Simulation summary

BiS2Sc (space group C2/c, no. 15) was studied in r2SCAN+rVV10, where its shear modulus equals 20.0 GPa, its Young modulus equals 54.7 GPa, its Poisson's ratio equals 0.37, its D_calc equals 5.41 g/cc, its bulk modulus equals 64.8 GPa and its universal anisotropy factor AU equals 7.2.
B1 CHf was studied in r2SCAN, where its shear modulus equals 195 GPa, its Young modulus equals 463 GPa, its Poisson's ratio equals 0.19, its D_calc equals 12.7 g/cc, its bulk modulus equals 246 GPa and its universal anisotropy factor AU equals 0.01. As measured, CHf (Fm-3m) has a shear modulus of 193 GPa (300 K), a Young's modulus of 424 GPa (rock salt), a Poisson's ratio of 0.18 (cubic), a density of 12.6 g/cm³ (NaCl type) and a bulk modulus of 242 GPa (B1 NaCl, 298 K).
Within r2SCAN, Al7Ca2Ga (space group P4mm, no. 99) is found to have a shear modulus of 29.7 GPa, a Young modulus of 76.8 GPa, a Poisson's ratio of 0.29, a D_calc of 2.72 g/cc, a bulk modulus of 60.9 GPa and a universal anisotropy factor AU of 0.35.
Within r2SCAN, CsCl-type AuSc is found to have a shear modulus of 41.8 GPa, a Young modulus of 112 GPa, a Poisson's ratio of 0.34, a D_calc of 10.4 g/cc, a bulk modulus of 117 GPa and a universal anisotropy factor AU of 0.56.
Ag4Ba3Ca (space group P4/mmm, no. 123) was studied in r2SCAN, where its shear modulus equals 13.0 GPa, its Young modulus equals 33.7 GPa, its Poisson's ratio equals 0.30, its D_calc equals 5.80 g/cc, its bulk modulus equals 27.8 GPa and its universal anisotropy factor AU equals 0.11.
Within r2SCAN+rVV10, AgGdTe2 (space group P-42_1m, no. 113) is found to have a shear modulus of 22.2 GPa, a Young modulus of 57.2 GPa, a Poisson's ratio of 0.29, a D_calc of 7.25 g/cc, a bulk modulus of 45.0 GPa and a universal anisotropy factor AU of 0.73. When AgGdTe2 (tetragonal, AgGdTe2 type) is measured, the density is 7.02 g/cm³ (X-ray).
Within r2SCAN, CoCuY2 (space group Amm2, no. 38) is found to have a shear modulus of 24.7 GPa, a Young modulus of 66.1 GPa, a Poisson's ratio of 0.34, a D_calc of 5.94 g/cc, a bulk modulus of 66.4 GPa and a universal anisotropy factor AU of 0.38.
Within r2SCAN, BeP2Sn (space group I-42d, no. 122) is found to have a shear modulus of 55.2 GPa, a Young modulus of 134 GPa, a Poisson's ratio of 0.22, a D_calc of 3.96 g/cc, a bulk modulus of 79.0 GPa and a universal anisotropy factor AU of 0.33.
CaNi2O3(O2) (space group Pmmn) was studied in r2SCAN+U, where its shear modulus equals 39.0 GPa, its Young modulus equals 103 GPa, its Poisson's ratio equals 0.33, its D_calc equals 3.84 g/cc, its bulk modulus equals 94.3 GPa and its universal anisotropy factor AU equals 2.2.
Ag3InMg4 (space group P4/mmm, no. 123) was studied in r2SCAN, where its shear modulus equals 25.5 GPa, its Young modulus equals 67.6 GPa, its Poisson's ratio equals 0.32, its D_calc equals 5.84 g/cc, its bulk modulus equals 63.5 GPa and its universal anisotropy factor AU equals 5.7.
Within r2SCAN+rVV10, C6H12CaN4O9S2 (space group P-1, no. 2) is found to have a shear modulus of 12.1 GPa, a Young modulus of 32.1 GPa, a Poisson's ratio of 0.33, a D_calc of 1.97 g/cc, a bulk modulus of 28.0 GPa and a universal anisotropy factor AU of 2.5.
Within r2SCAN, Cu3MnTi4 (space group P4/mmm, no. 123) is found to have a shear modulus of 51.4 GPa, a Young modulus of 138 GPa, a Poisson's ratio of 0.35, a D_calc of 6.47 g/cc, a bulk modulus of 148 GPa and a universal anisotropy factor AU of 0.36.